DFT results

## IrZrH$_{6}$Te (#12)
r2SCAN meta-GGA results
density: 5.57 g/cm³
energy above competing phases: 50 meV/atom
cohesive energy: 3.52 eV/atom

## Gd$_{2}$CCl (#166)
r2SCAN meta-GGA results
density: 7.41 g/cm³
energy above competing phases: -48 meV/atom
cohesive energy: 5.52 eV/atom
states at Fermi level: 0.24 per eV per atom

## Al$_{2}$NbTi (#123)
r2SCAN meta-GGA results
density: 4.97 g/cm³
energy above competing phases: -6 meV/atom
cohesive energy: 5.00 eV/atom
states at Fermi level: 0.52 per eV per atom

## PtLu$_{2}$SrO$_{6}$ (#4)
GGA-PBE results
density: 9.24 g/cm³
energy above competing phases: 63 meV/atom
cohesive energy: 5.89 eV/atom

## L12 Pt$_{3}$Ti (#221)
GGA-PBE results
density: 17.09 g/cm³
energy above competing phases: 2 meV/atom
cohesive energy: 6.33 eV/atom
states at Fermi level: 0.28 per eV per atom

## Cu$_{2}$Co$_{15}$Th$_{2}$ (#166)
r2SCAN meta-GGA results
density: 9.78 g/cm³
energy above competing phases: 18 meV/atom
cohesive energy: 4.81 eV/atom
states at Fermi level: 0.85 per eV per atom

## K2NiF4-type Rb2ZnF4 (I4/mmm)
r²SCAN+rVV10 results
density: 4.54 g/cm³
energy above competing phases: -10 meV/atom
cohesive energy: 3.89 eV/atom

## Fe$_{2}$CsF$_{7}$ (#123)
GGA-PBE results
density: 3.80 g/cm³
energy above competing phases: 2 meV/atom
cohesive energy: 4.22 eV/atom